Simulation summary

monoclinic AuPt2Mg8 (No. 12)
functional: r2SCAN
ΔHf: -0.57 eV per atom

orthorhombic Ga2ZrSc (No. 38)
functional: r2SCAN
ε2^inter(0.5 eV): 58
ε2^inter(0.75 eV): 32
ε2^inter(1 eV): 26
ε2^inter(1.25 eV): 19
ε2^inter(1.5 eV): 18
ε2^inter(2 eV): 14

SmDyS2I2 (Pmm2)
functional: r2SCAN+rVV10
NN Dy–S separation: 2.73 Å
NN Sm–S separation: 2.75 Å
NN Dy–I separation: 3.03 Å
NN Sm–I separation: 3.08 Å

monoclinic FeAgLiBr5 (No. 15)
functional: r2SCAN+U+rVV10 shifted to the HSE06 gap
refractive index extrapolated to infinite wavelength: 2.02
optical dielectric constant: 4.06
RI at 589 nm: 2.19
long-wavelength birefringence: 0.093
Δn at 589 nm: 0.142
energy at which direct absorption first reaches 1 per micrometre: 2.55 eV

monoclinic Ti4CON2 (No. 10)
functional: r2SCAN
⟨q_Bader⟩(Ti): 1.79 e
⟨q_Bader⟩(C): -1.99 e
⟨q_Bader⟩(O): -1.45 e
⟨q_Bader⟩(N): -1.85 e

tetragonal Ni3ScSr2As4 (No. 115)
functional: r2SCAN
ε2^inter(3 eV): 9.7
ε2^inter(5 eV): 8.9

trigonal Li2HfB2O6 (No. 147)
functional: r2SCAN + spin-orbit coupling
spin splitting ΔEVB: 0.00 meV
valence-band spin-splitting constant: 0.00 eV Å
conduction band spin-splitting energy: 0.00 meV
spin-splitting parameter α of the conduction band: 0.00 eV Å

monoclinic Au7Ca2Ge2 (No. 12)
functional: r2SCAN
ε2^inter(3 eV): 7.4
ε2^inter(5 eV): 5.8